- clean bixbyite In2O3(111) surface, surface In atom (bonded to 5 O, and to F of the adsorbate; 1.0 Å below the adsorbate-free surface's top heavy atom; one of 4 alike) beside reacted NF3 (split into NO (with O from the slab, on O) and 3 × F (on In)), at a coverage of 0.56/nm²: r2SCAN+rVV10 (remark: other products may be lower) d_min(In–O) 2.15 Å, maximum In–O bond length 2.26 Å, indium–fluorine bond distance to the adsorbate 2.24 Å